Calculated properties

| Formula | Symmetry | Case | Theory | HSE06 3D percolation barrier for interstitial H migration [eV] |
|---|---|---|---|---|
| Ca2 Dy1 O6 Ta1 | No. 14 | ion: H, by: interstitial, directions: 3 | a search for hops corrected in HSE06 (with a learned potential, which alone relaxed some or all structures) | 0.68 |
| alpha-PbO2-type tin(IV) oxide | No. 60 | ion: H, by: interstitial, directions: 3 | HSE06 (on a learned potential's structures, which DFT didn't relax again where its forces were small, with any size correction from that potential's own relaxations, and in HSE06's lattice) | 1.39 |
| barium iron tantalate | No. 225 | ion: H, by: interstitial, directions: 3 | a search for hops corrected in HSE06 (with a learned potential, which alone relaxed some or all structures) | 0.67 |
| lutetium digermanate | No. 12 | - | a search for hops corrected in HSE06 (with a learned potential, which alone relaxed some or all structures) | 0.70 |